Br₆CaCdInNa (No. 146) | MACE-MPA-0 (machine-learned potential) | volume: 33.4 Å3/atom
Mg₂SSe₄TeZn₄ (No. 1) | SCAN+rVV10 (remark: doubtful: it includes the strain energy of another functional's geometry) | ΔHf: -0.95 eV/atom
HfNbV2N4 (P3m1) | SevenNet-l3i5 (machine-learned potential) (remark: doubtful: it relaxed to a cell whose proportions differ from the given one's by over 8%) | volume: 10.1 Å3/atom
wurtzite BP (P63mc), -3.6% uniaxial strain along [0001] | GW (G0W0@r²SCAN) | calculated band-gap energy: 1.70 eV; vs experiment: unstrained BP (adamantine, F-43m): band gap = 2.0 eV (300 K)
GdO₄Ta (No. 13), -1% (001) biaxial strain | DFT (PBEsol) | minimum optical phonon frequency ω_min at the Γ point (imaginary modes negative): 108.8 cm^-1
Al₇C₂GaO₈ (No. 8) | r2SCAN meta-GGA | ΔHf: -2.40 eV/atom
V2S3 (R-3c), at 4 GPa | HISS | calculated band-gap energy: 0.00 eV
Cu₂FeGa₄ (No. 139), (100)-plane biaxial strain: -3%, cell clamped out of plane | HSE06 hybrid DFT | density of states within about 0.2 eV of the Fermi energy: 0.316 states/eV per atom | E(ε) − E(0): 24.66 meV/atom | average in-plane stress (tensile positive): -10.12 GPa
AsGaGe (No. 166), using the GaGeSb cell parameters | r2SCAN meta-GGA (remark: without LO-TO splitting) | highest optical phonon frequency at Γ: 243 cm^-1
Cu₇Pd (No. 225) | DFT (PBEsol) | Voigt-Reuss-Hill Poisson ratio ν_VRH: 0.335 | longitudinal sound velocity vl (polycrystalline): 5.166 km/s | vt (polycrystal): 2.572 km/s | θD from the mean sound velocity: 377.5 K
Mg₂STe₄Zn₃ (No. 160) | HSEsol | calculated minimum direct band gap: 1.495 eV
Co₃NiRh₂Ti₂ (No. 69) | r2SCAN meta-GGA | minimum optical phonon frequency ω_min at the Γ point (imaginary modes negative): 109.9 cm^-1
Al₄As₄Ga₃P₃ (No. 160) | r2SCAN meta-GGA | minimum optical phonon frequency ω_min at the Γ point (imaginary modes negative): 43.13 cm^-1 | direction-averaged lattice contribution to the thermal conductivity at 300 K: 34.49 W/(m·K) | lattice thermal conductivity κ⊥ (normal to c) at 300 K: 40.77 W/(m·K) | c-axis component of the lattice thermal conductivity tensor at 300 K: 21.93 W/(m·K) | isotropic average of the lattice thermal conductivity tensor at 300 K in the absence of isotopic disorder: 35.12 W/(m·K)
N₂V₃ (No. 167), using the Nb₃N₂ cell parameters | HISS+SOC | calculated band-gap energy: 0.00 eV
YNi2Cu4 (I4/mmm) | HSE06 hybrid DFT | ΔHf: -0.11 eV/atom
Mg₇S₂Se₃Te₂ (No. 160) | PET-OMAD-S (machine-learned potential) | ΔHf: -1.13 eV/atom